Computed values

Ta2Se5 (Pmmn), sheet, 1 layer / HSE06@PBE / ionisation energy 6.55 eV
(11-20) ordered CdS0.6Se0.4 surface (R3m, No. 160), 4.2-Å-thick slab / PBE / ionisation energy 5.89 eV
(010) As2 Ga5 P2 Sb1 surface (Cm, No. 8), 6.0-Å-thick slab / PBEsol / ionisation energy 5.04 eV
BaCd2Sb2, (10-11) film, about 7 Å thick (on the ordered crystal's own axes), with Sr for the outermost Ba / LDA / ionisation energy 4.34 eV